Simulation summary

## Cd3In in Pm-3m
PBEsol + Boltzmann transport results
remark: the same calculation in r2SCAN missed its lab check; the lattice has imaginary phonons at 295 K in one or more functionals
carrier mean free path of the electrons at 295 K, as the ρλ product over the electron-phonon resistivity: 10.6 nm
current-weighted electron MFP at 295 K: 10.9 nm

## gaseous NClBr⁻, triplet, in loosely held pieces, anion of: bromochloronitrogen
ωB97X-D3(BJ) results
harmonic wavenumber of normal mode 1 of 4 in order of increasing frequency: 92 cm-1
harmonic wavenumber of normal mode 2 of 4 in order of increasing frequency: 98 cm-1
harmonic wavenumber of normal mode 3 of 4 in order of increasing frequency: 100 cm-1
harmonic wavenumber of normal mode 4 of 4 in order of increasing frequency: 890 cm-1

## SiI3CH3 on Si-terminated Mo3Si(110)
r²SCAN+rVV10//rev-vdW-DF2 results
remark: the same calculation in rev-vdW-DF2 missed its lab check on binding energies
harmonic Gibbs free energy of adsorption at 10 Pa and 200 °C: -0.72 eV
harmonic Gibbs free energy of adsorption at 10 Pa and 300 °C: -0.45 eV
harmonic Gibbs free energy of adsorption at 10 Pa and 400 °C: -0.18 eV

## amorphous In-Ga-Zn oxide (In:Ga:Zn = 1:3:6), Ga atom (bonded to 4 O; 2.48 Å from the defect) at an O vacancy holding two H (charge 0; as two H on metals; the missing O was bonded to 1 In, 1 Ga and 2 Zn; nearest metals Ga at 1.8 Å, Zn at 1.8 Å, Zn at 2.5 Å, In at 2.9 Å and Zn at 3.5 Å)
r²SCAN results
remark: not checked against measurements; a learned potential made the glass; includes a lasting rearrangement of the glass; with the core hole its sign may differ
Ga 1s binding energy shift in the initial-state approximation, relative to the Ga mean in the pristine film: -0.03 eV
Ga 1s binding energy shift in the initial-state approximation, relative to the same atom without the defect: -0.30 eV

## hydroxylated monoclinic HfO2(-111), with 2.3 terminal OH and 2.3 bridging OH per nm², C atom (in C12H27HfO3; bonded to O and 3 C; one of 3 alike) of the adsorbed product of the step O-H* + Hf(OtBu)4 → O-Hf(OtBu)3* + tBuOH, coverage 0.76 per nm²
r²SCAN ΔSCF on r²SCAN+rVV10 geometries results
remark: not checked against measurements; the product may have lower forms
core-level C 1s binding-energy shift (relative to C bonded to O and 3 C in gaseous Hf(OtBu)4): 0.06 eV
initial-state part of the C 1s shift (relative to C bonded to O and 3 C in gaseous Hf(OtBu)4): 1.08 eV
final-state (screening) part of the C 1s shift (relative to C bonded to O and 3 C in gaseous Hf(OtBu)4): -1.02 eV

## AlAs, antisite arsenic on the aluminum sublattice (As_Al), most stable geometry for each charge state
r²SCAN results
remark: not checked against measurements
elastic dipole P at charge +1, Fermi level at the valence band maximum, with Pij = P δij (positive for expansion of the host): 2.8 eV

## α-cristobalite SiO2(101) with 4.9 F per nm², reaction Si* + F* + HCl(g) → SiCl* + HF(g) at a top Si atom (originally bonded to 3 O and 1 F), 1.63 nm² cell
rev-vdW-DF2//r²SCAN+rVV10 results
remark: not checked against measurements
ΔE_uptake of the ligand: 0.48 eV

## C located at the Σ5 (001) twist grain boundary of fcc Ir, one segregated atom for every 0.74 nm² of boundary
r²SCAN results
remark: this method missed its lab check
solute binding energy at the most stable site relative to an interstitial site in bulk Ir, negative if bound: -1.10 eV

## freestanding (011)-oriented ZrO2 thin film 8 cation layers thick, cut from the ferroelectric orthorhombic Pca2_1 phase, ε_biaxial = -1.5%, bare slab, polar axis ∥ [001], +/− faces defined by as-cut P
LDA on r²SCAN+rVV10 geometries results
remark: not checked against measurements; the film left that phase as it relaxed, and what it became depends on the search
surface excess energy per unit area, averaged over both sides and referenced to the equally strained crystal: 1.407 J/m^2
energy relative to the unstrained bulk monoclinic (P21/c) phase: 437.2 meV per cation
ΔE_vac (P+ surface minus P− surface): 0.00 eV

## reaction Ru(cyclo[CH2CHCHCHCHCH])(PhEt)* → Ru(PhEt)* + cyclo[CH2CHCHCHCHCH]* on Ru(10-15), PhEt: ethylbenzene
optB88-vdW//rev-vdW-DF2 results
remark: this method puts whole depositions too far uphill
ΔrE for separately adsorbed species: -0.88 eV

## hydroxylated α-Al2O3(0001) with 15.3 bridging OH/nm², reaction O-H* + O-AlEt2* → (O)2AlEt* + C2H6 (later ligand exchange; following O-H* + AlEt3 → O-AlEt2* + C2H6; the grafted Al is bonded to one O and one OH of the surface), 1.37 nm² surface cell
rev-vdW-DF2//r²SCAN+rVV10 results
remark: r2SCAN+rVV10 missed its lab check on barriers
activation barrier: 0.69 eV
Ea,rev (from adsorbed products): 2.01 eV

## RuAl in Pm-3m, Ta on Al's site at the top of the slip by [001] on (110)
r²SCAN results
remark: not checked against measurements; the reference site may not be converged; this method probably overstates the magnetism; the straight path's top, though a path that relaxes sideways is lower
ΔE_seg (site adjacent to the fault plane, nearest position, negative = segregation favored): 0.911 eV
segregation energy at the lowest-energy site near the fault (negative = bound): -0.007 eV

## transition state for the gas-phase ligand-exchange reaction SiH2Cl2 + Al(CH3)3 → SiHCl2CH3 + AlH(CH3)2, singlet pathway
ωB97X-D3(BJ) results
absolute frequency of the imaginary mode: 144 cm-1
r_Si–Al (extra reactant–reactant bond): 2.60 angstrom
Si-Al Mayer bond order (extra bond between the reactants): 0.29
Hirshfeld fragment charge (first reactant): -0.11 e

## the reactant complex of the gas-phase ligand exchange Pt(MeCp)(CH3)3 + Al(CH3)2Cl → Pt(MeCp)(CH3)2Cl + Al(CH3)3, singlet
ωB97M-V//ωB97X-D3(BJ) results
remark: not checked against measurements
H(298 K) − ΣH(free reactants, 298 K): -25.6 kJ/mol

## low-density amorphous InGaZnO4 (5.24 g/cm³), O atom (bonded to 1 In, 2 Ga and 1 Zn; to 2 Ga and 1 Zn without the defect; 2.77 Å from the defect) at an O vacancy (charge +2; the missing O was bonded to 2 In and 1 Zn; nearest metals In at 2.0 Å, In at 2.1 Å, Zn at 2.3 Å, Ga at 3.1 Å and Zn at 3.2 Å)
r²SCAN results
remark: not checked against measurements; a learned potential made the glass; includes a lasting rearrangement of the glass; without the cell's charged background, about 0.2 eV higher per unit of positive charge; with the core hole its sign may differ
O 1s binding energy shift in the initial-state approximation, relative to the O mean in the pristine film: 0.97 eV
O 1s binding energy shift in the initial-state approximation, relative to the same atom without the defect: 0.69 eV

## gaseous WBr3, name: tungsten tribromide
ωB97M-V//ωB97X-D3(BJ) results
ground-state multiplicity: 4